Computed values

According to DFT (r2SCAN), LaVSi [P4/nmm] has a bare intraband plasma frequency ħω_p of 2.41 eV, a lowest bulk plasmon energy of 14.57 eV, a solar-weighted absorptance of an optically thick sample of 49 %, a VLT (10 nm film) of 29 % and an absorptive part ε2 of the interband dielectric function averaged from 800 to 2500 nm of 28. According to DFT (r2SCAN), the scandium zirconium carbide ScZr₃C₂ [P3̄m1] has a bare intraband plasma frequency ħω_p of 2.38 eV, a minimum unscreened plasma energy over polarizations of 2.30 eV, a lowest bulk plasmon energy of 15.61 eV, a solar-weighted absorptance of an optically thick sample of 53 %, a VLT (10 nm film) of 50 % and a spectral width of the indefinite-permittivity range of 0.00 eV. At the DFT (r2SCAN) level, ZrNb2B6 [P6/mmm] shows a bare intraband plasma frequency ħω_p of 7.13 eV, a minimum unscreened plasma energy over polarizations of 7.05 eV, a lowest bulk plasmon energy of 22.25 eV, a plasmonic quality factor −ε1/ε2 at 633 nm of 0.72, a solar-weighted absorptance of an optically thick sample of 32 % and a VLT (10 nm film) of 35 %. At the DFT (r2SCAN) level, LaIn2Ga [P4/mmm] shows a bare intraband plasma frequency ħω_p of 5.86 eV, a minimum unscreened plasma energy over polarizations of 5.44 eV, a lowest bulk plasmon energy of 12.27 eV, a plasmonic quality factor −ε1/ε2 at 633 nm of 0.81, a solar-weighted absorptance of an optically thick sample of 28 % and a VLT (10 nm film) of 20 %. According to DFT (r2SCAN), HfTi₆Mn₂ intermetallic [C2/m] has a bare intraband plasma frequency ħω_p of 2.99 eV, a minimum unscreened plasma energy over polarizations of 1.96 eV, a lowest bulk plasmon energy of 9.46 eV, a solar-weighted absorptance of an optically thick sample of 43 %, a VLT (10 nm film) of 16 % and a spectral width of the indefinite-permittivity range of 0.00 eV. At the DFT (r2SCAN) level, BNRhY [P4/nmm] shows a bare intraband plasma frequency ħω_p of 3.44 eV, a minimum unscreened plasma energy over polarizations of 3.35 eV, a lowest bulk plasmon energy of 16.89 eV, a solar-weighted absorptance of an optically thick sample of 54 %, a VLT (10 nm film) of 39 % and a spectral width of the indefinite-permittivity range of 0.00 eV. According to DFT (r2SCAN), Nb₄AgAu₅ intermetallic [P4/mmm] has a bare intraband plasma frequency ħω_p of 5.96 eV, a minimum unscreened plasma energy over polarizations of 3.48 eV, a lowest bulk plasmon energy of 12.23 eV, a plasmonic quality factor −ε1/ε2 at 633 nm of 0.56, a solar-weighted absorptance of an optically thick sample of 32 % and a VLT (10 nm film) of 27 %. According to DFT (r2SCAN), InGaSn₃ intermetallic [P2₁/m] has a bare intraband plasma frequency ħω_p of 5.94 eV, a minimum unscreened plasma energy over polarizations of 5.26 eV, a lowest bulk plasmon energy of 12.87 eV, a plasmonic quality factor −ε1/ε2 at 633 nm of 1.1, a solar-weighted absorptance of an optically thick sample of 18 % and a VLT (10 nm film) of 13 %. At the DFT (r2SCAN) level, β-MgAgSb [P4/nmm] shows a bare intraband plasma frequency ħω_p of 2.10 eV, a minimum unscreened plasma energy over polarizations of 1.92 eV, a lowest bulk plasmon energy of 13.01 eV, a solar-weighted absorptance of an optically thick sample of 55 %, a VLT (10 nm film) of 21 % and a spectral width of the indefinite-permittivity range of 0.00 eV. According to DFT (r2SCAN), the cobalt palladium arsenide CoPdAs₄ [P2/m] has a bare intraband plasma frequency ħω_p of 3.30 eV, a minimum unscreened plasma energy over polarizations of 2.35 eV, a lowest bulk plasmon energy of 20.51 eV, a solar-weighted absorptance of an optically thick sample of 47 %, a VLT (10 nm film) of 14 % and a spectral width of the indefinite-permittivity range of 0.00 eV. At the DFT (r2SCAN) level, the lanthanum palladium gallium germanide LaPd₂GaGe [P4/nmm] shows a bare intraband plasma frequency ħω_p of 4.72 eV, a minimum unscreened plasma energy over polarizations of 4.04 eV, a lowest bulk plasmon energy of 12.81 eV, a plasmonic quality factor −ε1/ε2 at 633 nm of 0.35, a solar-weighted absorptance of an optically thick sample of 38 % and a VLT (10 nm film) of 38 %. At the DFT (r2SCAN) level, Nb2Cr3Ir [P63/mmc] shows a bare intraband plasma frequency ħω_p of 1.60 eV, a lowest bulk plasmon energy of 10.20 eV, a solar-weighted absorptance of an optically thick sample of 37 %, a VLT (10 nm film) of 14 %, a spectral width of the indefinite-permittivity range of 0.00 eV and an absorptive part ε2 of the interband dielectric function averaged from 800 to 2500 nm of 61. At the DFT (r2SCAN) level, the copper magnesium oxide CuMg₃O₄ [Pm3̄m] shows a bare intraband plasma frequency ħω_p of 2.84 eV, a lowest bulk plasmon energy of 2.10 eV, a spectral width of the transmission window above the plasmon of 3.14 eV, a plasmonic quality factor −ε1/ε2 at 633 nm of 1.1, a solar-weighted absorptance of an optically thick sample of 51 % and a VLT (10 nm film) of 95 %. According to DFT (r2SCAN), Y₄IrAl intermetallic [F4̄3m] has a bare intraband plasma frequency ħω_p of 1.25 eV, a lowest bulk plasmon energy of 12.61 eV, a solar-weighted absorptance of an optically thick sample of 43 %, a VLT (10 nm film) of 23 % and an absorptive part ε2 of the interband dielectric function averaged from 800 to 2500 nm of 42. According to DFT (r2SCAN), Y₆Rh₅In intermetallic [Immm] has a bare intraband plasma frequency ħω_p of 4.56 eV, a minimum unscreened plasma energy over polarizations of 4.44 eV, a lowest bulk plasmon energy of 11.18 eV, a plasmonic quality factor −ε1/ε2 at 633 nm of 0.42, a solar-weighted absorptance of an optically thick sample of 40 % and a VLT (10 nm film) of 46 %. At the DFT (r2SCAN) level, MgZrPd₂Zn₂ intermetallic [P3̄m1] shows a bare intraband plasma frequency ħω_p of 5.12 eV, a minimum unscreened plasma energy over polarizations of 4.53 eV, a lowest bulk plasmon energy of 13.57 eV, a plasmonic quality factor −ε1/ε2 at 633 nm of 0.31, a solar-weighted absorptance of an optically thick sample of 36 % and a VLT (10 nm film) of 31 %. At the DFT (r2SCAN) level, BaCuZnGa2 [I-4m2] shows a bare intraband plasma frequency ħω_p of 4.74 eV, a minimum unscreened plasma energy over polarizations of 4.66 eV, a lowest bulk plasmon energy of 11.67 eV, a plasmonic quality factor −ε1/ε2 at 633 nm of 0.34, a solar-weighted absorptance of an optically thick sample of 40 % and a VLT (10 nm film) of 31 %. At the DFT (r2SCAN) level, La₃Pt₂Sn₄ intermetallic [C2/m] shows a bare intraband plasma frequency ħω_p of 2.51 eV, a minimum unscreened plasma energy over polarizations of 2.08 eV, a lowest bulk plasmon energy of 12.16 eV, a solar-weighted absorptance of an optically thick sample of 51 %, a VLT (10 nm film) of 30 % and a spectral width of the indefinite-permittivity range of 0.00 eV. At the r2SCAN+rVV10 level, AuBi2As [R-3m] shows a bare intraband plasma frequency ħω_p of 9.01 eV, a minimum unscreened plasma energy over polarizations of 8.91 eV, a lowest bulk plasmon energy of 15.38 eV, a plasmonic quality factor −ε1/ε2 at 633 nm of 2.1, a solar-weighted absorptance of an optically thick sample of 12 % and a VLT (10 nm film) of 15 %. According to DFT (r2SCAN), Y₂Ir₄AlSn₃ intermetallic [P4̄m2] has a bare intraband plasma frequency ħω_p of 3.75 eV, a minimum unscreened plasma energy over polarizations of 2.85 eV, a lowest bulk plasmon energy of 16.50 eV, a solar-weighted absorptance of an optically thick sample of 44 %, a VLT (10 nm film) of 28 % and a spectral width of the indefinite-permittivity range of 0.00 eV. According to r2SCAN+rVV10, BaGeSb [P6̄m2] has a bare intraband plasma frequency ħω_p of 4.45 eV, a minimum unscreened plasma energy over polarizations of 3.60 eV, a lowest bulk plasmon energy of 10.94 eV, a solar-weighted absorptance of an optically thick sample of 53 %, a VLT (10 nm film) of 31 % and a spectral width of the indefinite-permittivity range of 0.00 eV. According to DFT (r2SCAN), the barium tantalum oxide Ba₃Ta₂O₇ [I4/mmm] has a bare intraband plasma frequency ħω_p of 3.41 eV, a minimum unscreened plasma energy over polarizations of 1.36 eV, a lowest bulk plasmon energy of 2.01 eV, a spectral width of the transmission window above the plasmon of 0.38 eV, a plasmonic quality factor −ε1/ε2 at 633 nm of 1.5 and a solar-weighted absorptance of an optically thick sample of 48 %. At the DFT (r2SCAN) level, D03-ordered CoFe₃ shows a bare intraband plasma frequency ħω_p of 6.42 eV, a lowest bulk plasmon energy of 7.05 eV, a plasmonic quality factor −ε1/ε2 at 633 nm of 0.09, a solar-weighted absorptance of an optically thick sample of 38 %, a VLT (10 nm film) of 21 % and an absorptive part ε2 of the interband dielectric function averaged from 800 to 2500 nm of 24. According to DFT (r2SCAN), BaAu₂Ga₅ intermetallic [Immm] has a bare intraband plasma frequency ħω_p of 4.75 eV, a minimum unscreened plasma energy over polarizations of 4.25 eV, a lowest bulk plasmon energy of 12.70 eV, a plasmonic quality factor −ε1/ε2 at 633 nm of 0.28, a solar-weighted absorptance of an optically thick sample of 33 % and a VLT (10 nm film) of 16 %. According to DFT (r2SCAN), VWMo₆ intermetallic [Cmmm] has a bare intraband plasma frequency ħω_p of 7.71 eV, a minimum unscreened plasma energy over polarizations of 7.61 eV, a lowest bulk plasmon energy of 11.01 eV, a plasmonic quality factor −ε1/ε2 at 633 nm of 0.05, a solar-weighted absorptance of an optically thick sample of 35 % and a VLT (10 nm film) of 15 %. According to r2SCAN+rVV10, the barium lanthanum selenide Ba₂La₃Se₆ [C2/m] has a bare intraband plasma frequency ħω_p of 2.22 eV, a minimum unscreened plasma energy over polarizations of 2.15 eV, a lowest bulk plasmon energy of 0.94 eV, a spectral width of the transmission window above the plasmon of 0.77 eV, a solar-weighted absorptance of an optically thick sample of 79 % and a VLT (10 nm film) of 91 %. According to DFT (r2SCAN), Ta₂Ni₄Zn₃ intermetallic [P3̄m1] has a bare intraband plasma frequency ħω_p of 3.53 eV, a minimum unscreened plasma energy over polarizations of 3.46 eV, a lowest bulk plasmon energy of 16.08 eV, a solar-weighted absorptance of an optically thick sample of 46 %, a VLT (10 nm film) of 20 % and a spectral width of the indefinite-permittivity range of 0.00 eV. According to DFT (r2SCAN), CaIrInSn intermetallic [Amm2] has a bare intraband plasma frequency ħω_p of 4.25 eV, a minimum unscreened plasma energy over polarizations of 3.30 eV, a lowest bulk plasmon energy of 13.19 eV, a plasmonic quality factor −ε1/ε2 at 633 nm of 0.00, a solar-weighted absorptance of an optically thick sample of 45 % and a VLT (10 nm film) of 33 %. At the DFT (r2SCAN) level, the calcium nickel germanide Ca₃Ni₄Ge₄ [I4̄3m] shows a bare intraband plasma frequency ħω_p of 2.95 eV, a lowest bulk plasmon energy of 14.33 eV, a plasmonic quality factor −ε1/ε2 at 633 nm of 0.11, a solar-weighted absorptance of an optically thick sample of 48 %, a VLT (10 nm film) of 32 % and an absorptive part ε2 of the interband dielectric function averaged from 800 to 2500 nm of 23. According to r2SCAN+rVV10, BCa₂N [C2/m] has a bare intraband plasma frequency ħω_p of 2.87 eV, a minimum unscreened plasma energy over polarizations of 1.95 eV, a lowest bulk plasmon energy of 2.91 eV, a spectral width of the transmission window above the plasmon of 0.05 eV, a plasmonic quality factor −ε1/ε2 at 633 nm of 0.19 and a solar-weighted absorptance of an optically thick sample of 52 %. At the DFT (r2SCAN) level, SrGaSn intermetallic [P3m1] shows a bare intraband plasma frequency ħω_p of 3.64 eV, a minimum unscreened plasma energy over polarizations of 3.56 eV, a lowest bulk plasmon energy of 11.86 eV, an interband absorption onset energy of 0.62 eV, a solar-weighted absorptance of an optically thick sample of 55 % and a VLT (10 nm film) of 29 %. At the DFT (r2SCAN) level, LaNi3Zn2 [P6/mmm] shows a bare intraband plasma frequency ħω_p of 4.45 eV, a minimum unscreened plasma energy over polarizations of 3.39 eV, a lowest bulk plasmon energy of 12.03 eV, a plasmonic quality factor −ε1/ε2 at 633 nm of 0.45, a solar-weighted absorptance of an optically thick sample of 37 % and a VLT (10 nm film) of 33 %.